Simulation summary

| crystal | case | functional | remark | result |
|---|---|---|---|---|
| amorphous Al₂O₃ surface at a coverage of 7.2 OH per nm² | F atom (bonded to Ta; one of 4 alike) of intact adsorbed TaF5, adsorbed at an areal density of 0.90/nm² | PBEsol ΔSCF on r2SCAN+rVV10 geometries | its lab check passed, but had no case like this; one small patch, and a learned potential made the glass; the surface is metastable, as it has a lower form; a bond of the surface opens | BE(F 1s) relative to E_vac of the surface prior to adsorption (single-line experimental calibration) 689.52 eV |
| amorphous SiO₂ surface at a coverage of 4.1 OH per nm² | F atom (bonded to Hf; one of 4 alike) of intact adsorbed HfF4, adsorbed at an areal density of 0.69/nm² | PBEsol ΔSCF on r2SCAN+rVV10 geometries | its lab check passed, but had no case like this; one small patch, and a learned potential made the glass; the surface is metastable, as it has a lower form | BE(F 1s) relative to E_vac of the surface prior to adsorption (single-line experimental calibration) 690.56 eV |
| hydroxylated (1̄11) surface of monoclinic HfO₂ with 2.3 terminal and 2.3 bridging OH groups per nm² | F atom (bonded to Hf of the surface; accepting an H bond from O) of reacted XeF2 (split into Xe (on Hf) and 2 × F (on Hf)), adsorbed at an areal density of 0.76/nm² | HSE06 ΔSCF on r2SCAN+rVV10 geometries | its lab check passed, but had no case like this; other products may be lower | BE(F 1s) relative to E_vac of the surface prior to adsorption (single-line experimental calibration) 689.65 eV |
| adsorbate-free β-Si₃N₄(101̄0) | F atom (bonded to Si of the surface) of reacted HF (split into F (on Si) and H (on N)), adsorbed at an areal density of 0.76/nm² | r2SCAN ΔSCF on r2SCAN+rVV10 geometries | its lab check passed, but had no case like this; other products may be lower | BE(F 1s) relative to E_vac of the surface prior to adsorption (single-line experimental calibration) 692.13 eV |
| bare Ru(0001) | F atom (bonded to N; one of 3 alike) of intact adsorbed NF3, coverage 0.99 per nm² | PBEsol ΔSCF on r2SCAN+rVV10 geometries | its lab check passed, but had no case like this; at best metastable, as a reacted form is lower | binding energy of the F 1s photoemission line (zero at the Fermi level, calibrated using one measured line) 685.46 eV |
| bare Si(100) p(2×2) surface with tilted dimers | F atom (bonded to Si of the surface; F-surface Si 1.58 Å; one of 2 alike) of reacted NF3 (split into N (on Si) and 3 × F (on Si)), adsorbed at an areal density of 0.85/nm² | HSE06 ΔSCF on r2SCAN+rVV10 geometries | other products may be lower | BE(F 1s) relative to E_vac of the surface prior to adsorption (single-line experimental calibration) 691.18 eV |
| pristine Mo(110) | F atom (in F4W; bonded to W, and to Mo of the surface; one of 3 alike) of the adsorbed product of the step WF5* → WF4* + F* (earlier: WF6 dissociates at its bond to F), adsorbed at an areal density of 0.89/nm² | RPBE ΔSCF on r2SCAN+rVV10 geometries | its lab check passed, but had no case like this; the product may have lower forms | binding energy of the F 1s photoemission line (zero at the Fermi level, calibrated using one measured line) 684.81 eV |
| amorphous InGaZnO4 with 6.9 OH per nm² | F atom (bonded to In of the surface; F-surface In 2.09 Å) of reacted ClF3 (split into ClF2O (with O from the slab, on In) and F (on In)), coverage 0.86 per nm² | PBEsol ΔSCF on r2SCAN+rVV10 geometries | its lab check passed, but had no case like this; one small patch, and a learned potential made the glass; the surface is metastable, as it has a lower form; other products may be lower | BE(F 1s) relative to E_vac of the surface prior to adsorption (single-line experimental calibration) 687.77 eV |